DFT results

Formula	Space group	System	Functional	Remark	Result
Ba1 O6 Sr1 Zr2	Fm-3m, no. 225	on the lattice of BaSrTi2O6	GGA-PBE	-	electron effective mass 0.45 m₀
Cu1 F1 P1 Sn1	P4/mmm, no. 123	-	GGA-PBEsol	-	DOS near E$_{F}$ (about ±0.2 eV) 0.134 states/eV per atom; modulus of rigidity (Hill average) 37.81 GPa; modulus of elasticity (Hill average) 98.10 GPa; single-crystal elastic constant C11 107.0 GPa; single-crystal elastic constant C12 50.00 GPa; single-crystal elastic constant C13 38.47 GPa
C4 Nb1 Ti3	Pmmm, no. 47	-2.4% biaxial strain in the (001) plane	GGA-PBE	doubtful: the k-mesh, or the interpolation on it, may be too coarse	DOS near E$_{F}$ (about ±0.2 eV) 0.242 states/eV per atom
As1 Mn2 P1	Pmn2$_{1}$, no. 31	-3% biaxial strain in the (001) plane	GGA-PBEsol	-	spin polarization around the Fermi energy -44.09 %; largest atomic spin magnetic moment 1.400 μB; average in-plane normal stress (+ tensile, − compressive) -10.37 GPa